First-principles data

formula	system	functional	remark	Bader charge q of the cobalt atom [e]	net Bader charge of all ligands [e]	Δz(Co), outward positive [angstrom]	shortest bond distance from the Co atom to the surface [angstrom]	number of remaining Co–surface bonds
Co(0001) slab with an adatom	added Co atom (originally bonded to 3 Co) carrying 1 HCOO, surface unit cell of 1.31 nm²	r2SCAN+rVV10	a state may be metastable	0.42	-0.68	0.02	2.25	3
CoCl2(10-14) with a single extra CoCl2 formula unit	added Co atom (originally bonded to 4 Cl) carrying 1 CH3 (the surface has 1 Cl fewer), surface unit cell of 1.49 nm²	r2SCAN+rVV10	another spin state is close in energy	1.02	-0.36	0.07	2.30	3